DFT results

## ordered InP0.5Sb0.5 [No. 156], +1% biaxial strain in (11-20), no Poisson relaxation
PBEsol results
energy relative to the unstrained cell: 2.181 meV/atom
mean in-plane stress, positive in tension: 1.158 GPa